Simulation summary

| Formula | Symmetry | System | Method | Remark | Result |
|---|---|---|---|---|---|
| CsAuUS3 | Cmcm | - | r²SCAN+rVV10 | - | field gradient Vzz (Au) -17.9 ×10²¹ V/m²; field gradient's asymmetry (Au) 0.13 |
| Ba3CaRu2O9 | P-3m1 | - | r²SCAN + spin-orbit coupling | - | orbital moments (spins along c, Ru) -0.015 μB; orbital moments (spins along a, Ru) -0.012 μB |
| ZrRuRhSn | F-43m | - | DFT (r2SCAN) | - | spin wave stiffness 1210 meV Å²; exchange stiffness 7.1 pJ/m |
| TiGeO3 | I4/m | - | r²SCAN+U + spin-orbit coupling | - | undoped Seebeck coefficient (a, 900 K) 434 μV/K; undoped Seebeck coefficient (c, 900 K) -946 μV/K |
| Mn(SO4)2 | C2/m | at T = 300 K | r²SCAN+U+rVV10 | - | lattice thermal conductivity (a) 1.5 W/(m K); lattice thermal conductivity (b) 0.75 W/(m K); lattice thermal conductivity (c) 14 W/(m K) |
| Ce3Sn7 | Cmmm | 119Sn Mössbauer spectrum | DFT (r2SCAN) | - | mean isomer shift against CaSnO3 or SnO2 2.31 mm/s |
| BaIr2BP | I4mm | - | DFT (r2SCAN) | - | quadrupole coupling size (Ir) 299 MHz; highest NQR line (Ir) 165 MHz |
| BaSr2Al2 | Cmc21 | - | r²SCAN+rVV10 | - | net magnetic moment 0.00 μB per atom |
| 6H SiC(10-10)/cubic PbS(100) heterojunction | - | - | r²SCAN+rVV10 with HSE06 band edges | this method missed its lab check | conduction offset (film less substrate) 1.24 eV |
| BaTi2O5 | Pnma | interstitial Ba, in the growth that favours it most | r²SCAN with HSE06 band edges | further charges may be stable | formation energy with Fermi level at valence band top (charge +2) -1.39 eV; formation energy with Fermi level at valence band top (charge +1) 2.48 eV |
| Pt(SO4)2 | C2/m | at T = 300 K | r²SCAN+rVV10 | - | frequency below which heat is carried in 100 nm grains (50%) 73 cm-1; frequency below which heat is carried in 100 nm grains (90%) 316 cm-1 |
| SrGe3S4 | Pm | - | DFT (r2SCAN) | - | rms displacement at 298 K (Sr, a) 0.100 Å; rms displacement at 298 K (Sr, b) 0.086 Å; rms displacement at 298 K (Sr, c) 0.118 Å; rms displacement at 298 K (Ge, a) 0.120 Å; rms displacement at 298 K (Ge, b) 0.115 Å; rms displacement at 298 K (Ge, c) 0.116 Å |
| Rb2TiF6 | P63mc | - | DFT (r2SCAN) | - | rms displacement along one axis at 0 K (Rb) 0.053 Å; rms displacement along one axis at 0 K (Ti) 0.047 Å; rms displacement along one axis at 0 K (F) 0.075 Å |
| Li4AlOsO6 | C2 | - | DFT (r2SCAN) | - | quadrupole coupling size (Os) 126 MHz; highest NQR line (Os) 64.1 MHz |
| Li4Ca2MgSi2N6 | C2/m | Eu atom occupying a Ca lattice site (Eu_Ca), under the most favorable growth conditions for the defect | r²SCAN with HSE06 band edges | - | formation energy with Fermi level in mid gap 0.65 eV |
| Li3ScTi2S6 | P-1 | - | hybrid DFT (HSE06) | - | calculated band gap 1.35 eV |